Calculated properties

r2SCAN+rVV10 with HSE06 band edges gives a cubic CuI(110)/monoclinic HfSe3(001) heterostructure a valence band offset (film relative to the substrate) of 0.562 eV and a conduction band offset (film relative to the substrate) of 2.29 eV.
r²SCAN gives ZnSiTeO6 [P312, no. 149] a computed bandgap of 3.3 eV.